1. Ag₅InSn (space group C2/c, #15), Hg_In, 1 in 4: HSE06 mean density of states in a window of roughly ±0.4 eV centred on EF 0.229 states/eV per atom
2. γ′-Ni3Al (space group Pm-3m), (311) surface, 5.3 Å film: HSE06 mean density of states in a window of roughly ±0.2 eV centred on EF 0.283 states/eV per atom, degree of spin polarisation around EF 6.59 %, highest spin magnetic moment among all atomic sites 0.912 Bohr magnetons
3. Cd4HgS3Te2 (space group Cm), (010) surface, 4.3 Å film: BLYP electron affinity 3.1 eV
4. Al₂CaMg₂N₄ (space group Cm, #8): PBEsol+D3(BJ) calculated largest gap near EF 2.221 eV, calculated electronic gap between occupied and empty levels 2.221 eV
5. AgCuScY (space group P4mm, #99): PET-OMat-S (machine-learned potential) isotropic shear modulus μ (Hill approximation) 28.56 GPa, E_VRH 75.77 GPa, C11 97.94 GPa, C12 58.72 GPa, C13 58.30 GPa, C33 110.0 GPa
6. LaPtAl (space group Pnma), Ir substituting for Pt, 1 in 8: optB88-vdW mean density of states in a window of roughly ±0.4 eV centred on EF 0.506 states/eV per atom
7. AlAs₄Ga₂In (space group P4̄2m, #111): HSE06 calculated largest gap near EF 1.292 eV, calculated electronic gap between occupied and empty levels 1.292 eV
8. Ba2Mg2ScBi4 (space group C2/m), (001) surface, 14.4 Å film: LDA (remark: doubtful: it includes the strain energy of another functional's geometry) surface energy 0.5 J m⁻²
9. AsBaBiCu (space group P4/nmm, #129), V_Ba⁰, 32-atom cell, from the pure elements: HSE06 (remark: doubtful: it includes the strain energy of another functional's geometry) energy of formation 4.1 eV
10. Ga₄P₃Sb (space group Cm, #8), (010)-oriented surface, 7.9 Å film: HSE06 ⟨dNN⟩ 2.377 Å, film thickness (nucleus to nucleus) 7.061 Å, closest atom–atom distance 2.318 Å
11. MgSb₂Sr₂ (space group Cmc2₁, #36), (010)-oriented surface, 8.8 Å film: r2SCAN+rVV10 E_vac − E_VBM 3.3 eV
12. CaBi2SnO6 (space group R3), Sb substituting for Sn, 1 in 4: LDA substitution energy 2.2 eV
13. Ag₃Al₄AuSr₂ (space group P4̄m2, #115), Ag_Al⁰ (site 2 of 3), 30-atom cell, from the pure elements: PBEsol energy of formation 0.5 eV
14. B₆V₂W (space group P6/mmm, #191), Mo_V, 1 in 6: r2SCAN unit-cell edge length a 5.241 Å, length of lattice vector c 3.117 Å, doped-site bond distance d_avg, averaged over the 12 nearest neighbours 2.365 Å, relative change in mean atomic volume 1.319 %
15. AsGa₅InN₅ (space group Cm, #8), Cuᵢ⁰, 36-atom cell: SG4 mean density of states in a window of roughly ±0.4 eV centred on EF 0.102 states/eV per atom
16. EuZn2Ge2 (space group I4/mmm): PBEsol mass density 7.543 g/cm3, ⟨dNN⟩ 2.660 Å, mean Ge–neighbor distance (5 nearest neighbors) 2.531 Å
17. Co₄CuNb (space group F4̄3m, #216), Zn_Co, 1 in 16: PBEsol mean density of states in a window of roughly ±0.4 eV centred on EF 1.170 states/eV per atom, degree of spin polarisation around EF -37.13 %, highest spin magnetic moment among all atomic sites 0.738 Bohr magnetons
18. K₃O₉Ta₂Zr (space group P3̄m1, #164), V_O⁰ (next to 2 Ta), 30-atom cell, from the pure elements: r2SCAN energy of formation 0.2 eV
19. CSi (space group P3m1, #156), O_C (site 1 of 5), 1 in 35: r2SCAN substitution energy 0.3 eV
20. antifluorite K₂Po: PBEsol ν (Hill average) 0.294, polycrystalline longitudinal sound velocity 2.473 km s⁻¹, vt (polycrystal) 1.337 km s⁻¹, elastic-constant Debye temperature TD 122.8 K
21. Ge₃Lu₃Ru₂ (space group Cmcm, #63), (010)-oriented surface, 10.5 Å film: PBEsol electron work function 3.3 eV
22. Al₃Cu₄ (space group R3m, #160), (112̄0)-oriented surface, 6.8 Å film: r2SCAN mean density of states in a window of roughly ±0.2 eV centred on EF 0.287 states/eV per atom
23. CMo₂N₃Ta₂ (space group P3m1, #156): r2SCAN mean density of states in a window of roughly ±0.4 eV centred on EF 0.314 states/eV per atom
24. CdMgS₃Zn (space group P6₃mc, #186), (101̄0)-oriented surface, 3.4 Å film: LDA (remark: doubtful: it includes the strain energy of another functional's geometry) surface energy 0.8 J m⁻²